Computed values

SiMe3F adsorbed on bare monoclinic ZrO2(-111), coverage 0.75 per nm², intact
functional: r2SCAN+rVV10
remark: at best metastable, as a reacted form is lower in r2SCAN+rVV10
d_min(F_ads-Zr_surf): 2.34 Å
largest change in silicon-fluorine bond length on adsorption: 0.053 Å
largest change in silicon-carbon bond length on adsorption: -0.011 Å